First-principles data

ordered BaSe₁.₅S₀.₅ in No. 1, neutral V_Se center (site 3 of 3), relative to the pure elements, supercell of 36 atoms | MACE-MPA-0 (machine-learned potential) | defect formation enthalpy ΔHf 0.74 eV
ordered Cd₀.₅Hg₀.₅Te in No. 152, neutral V_Te center, relative to the pure elements, supercell of 36 atoms | PET-OMat-S (machine-learned potential) | defect formation enthalpy ΔHf 0.97 eV
2H-niobium(IV) telluride, neutral Teᵢ center, in the tellurium-rich limit, using a cell of 24 atoms | mBEEF (remark: doubtful: it includes the strain energy of another functional's geometry) | defect formation enthalpy ΔHf 1.38 eV
VWIr₂ in No. 123, neutral Hᵢ center, relative to the pure elements, supercell of 32 atoms | HSE06 (remark: doubtful: it includes the strain energy of another functional's geometry) | defect formation enthalpy ΔHf -0.06 eV
AgCrTiS₄ in No. 3, neutral Cr_Ti center (site 1 of 2), relative to the pure elements, supercell of 28 atoms | HSE06 (remark: doubtful: it includes the strain energy of another functional's geometry) | defect formation enthalpy ΔHf 2.37 eV
Sc₆Ru₅Co in No. 71, neutral V_Sc center (next to 2 Co and 6 Ru), relative to the pure elements, supercell of 24 atoms | r2SCAN+rVV10 | defect formation enthalpy ΔHf 5.15 eV
VCr₄Al in No. 216, neutral v_V center, relative to the pure elements, supercell of 24 atoms | HSE06 (remark: doubtful: it includes the strain energy of another functional's geometry) | defect formation enthalpy ΔHf 5.24 eV
YScN₂ in No. 5, neutral Y_Sc center (site 1 of 3), relative to the pure elements, supercell of 36 atoms | PET-OMat-S+D3(BJ) (machine-learned potential) | defect formation enthalpy ΔHf 0.42 eV
AgCu₂Al₅ in No. 8, neutral V_Cu center (next to 7 Al and 5 Cu), relative to the pure elements, supercell of 24 atoms | PBEsol | defect formation enthalpy ΔHf 1.00 eV
ordered Sn₀.₁₂₅Ge₀.₈₁₂₅Si₀.₀₆₂₅ in No. 8, neutral V_Ge center (site 11 of 13), relative to the pure elements, supercell of 32 atoms | PBEsol (remark: doubtful: it relaxed to a cell whose proportions differ from the given one's by over 8%) | defect formation enthalpy ΔHf 1.51 eV
silicon diarsenide, neutral V_As center (site 3 of 4) in a sheet, in the arsenic-rich limit, using a cell of 48 atoms | r2SCAN+rVV10 (remark: doubtful: it includes the strain energy of another functional's geometry) | defect formation enthalpy ΔHf 2.16 eV
MnIr4Ga3 in I4/mmm, neutral Ga-on-Mn antisite, 32-atom cell, from the pure elements | PET-OMat-S (machine-learned potential) | defect formation enthalpy ΔHf -0.05 eV